First-principles data

GGA-PBE gives Mg₂CdZnO₄ in #156 (P3m1-ordered, unlike-pair fraction 10%) an energy relative to the P3m1 order with 40% unlike pairs of 5.519 meV/atom.